Task: estimate the LDA result for Ti2V3CN4 (P-6m2) (remark: doubtful: it includes the strain energy of another functional's geometry).
Answer: E_form -1.5 eV/atom

Task: estimate the rev-vdW-DF2 result for Hf3C2N (P-3m1, No. 164) (remark: doubtful: it includes the strain energy of another functional's geometry).
Answer: E_form -1.5 eV/atom

Task: estimate the rSCAN result for KNa2P (Fm-3m, No. 225).
Answer: E_form -0.4 eV/atom

Task: estimate the PBEsol result for MgIn2 (Cmmm, No. 65).
Answer: E_form -0.1 eV/atom

Task: estimate the LAK result for Cd2SnPbPSb3 (P1, No. 1) (remark: doubtful: it includes the strain energy of another functional's geometry).
Answer: E_form -0.1 eV/atom

Q: What does r²SCAN give for ordered Sc0.2Al0.8N (I4/m, No. 87)?
A: The E_form is -1.5 eV/atom.

Q: What does PET-OMat-S (machine-learned potential) give for Mn2GaBi3 (P-4m2, No. 115)?
A: The E_form is 0.2 eV/atom.

Task: estimate the PET-OMAD-S (machine-learned potential) result for ZrSiP2 (Pm, No. 6).
Answer: E_form -0.8 eV/atom

Q: What does r²SCAN give for CoGeSTe (Cm)?
A: The E_form is 0.0 eV/atom.

Task: estimate the PBEsol result for LuZnGa5 (P4/mmm, No. 123).
Answer: E_form -0.2 eV/atom

Q: What does AM05 give for TaV2C (Cmcm, No. 63) (remark: doubtful: it includes the strain energy of another functional's geometry)?
A: The E_form is -0.4 eV/atom.

Task: estimate the r²SCAN result for Ba2AuSb (P4/mmm).
Answer: E_form -1.0 eV/atom

Task: estimate the PBEsol result for SrPd2Ga (R-3m, No. 166).
Answer: E_form -0.7 eV/atom

Q: What does r2SCAN+SOC give for Cs2AcLaSe4 (P2/m, No. 10)?
A: The E_form is -2.1 eV/atom.

Task: estimate the vdW-DF-C09 result for BaAgGa3 (I4mm, No. 107) (remark: doubtful: it includes the strain energy of another functional's geometry).
Answer: E_form -0.5 eV/atom

Q: What does LDA give for wurtzite GaSb (P63mc, No. 186)?
A: The E_form is -0.1 eV/atom.
Measurements on GaSb (zincblende, F-43m) find a formation enthalpy of -0.227 eV/atom (300 K).